Calculated properties

PBEsol run on trigonal Au2CuAl3 (space group P-3m1) finished: density ρ = 9.800 g/cc, average nearest-neighbor distance = 2.634 angstrom, cell parameter a = 4.346 angstrom, c-axis length = 5.577 angstrom, average nearest-neighbor distance at the 8-coordinate Au site = 2.704 angstrom
r2SCAN+D3(BJ) run on rhombohedral ordered Sc2S0.5Se1.5Te (space group R3m) finished: density ρ = 4.595 g/cc, average nearest-neighbor distance = 2.688 angstrom, cell parameter a = 3.922 angstrom, c-axis length = 57.28 angstrom, average first-shell bond length around the Sc site = 2.703 angstrom
r2SCAN+D3(BJ) run on monoclinic ordered BiSbSTe0.5Se1.5 (space group Cm) finished: density ρ = 6.377 g/cc, average nearest-neighbor distance = 2.776 angstrom, cell parameter a = 19.71 angstrom, unit-cell parameter b = 4.079 angstrom, c-axis length = 7.109 angstrom, conventional unit cell angle β = 96.70 degrees
r²SCAN run on HgPb2Sn2Te5 (space group Imm2) finished: density ρ = 7.625 g/cc, average nearest-neighbor distance = 3.153 angstrom, cell parameter a = 4.506 angstrom, unit-cell parameter b = 6.373 angstrom, c-axis length = 22.61 angstrom, average nearest-neighbor distance at the 6-coordinate Hg site = 3.156 angstrom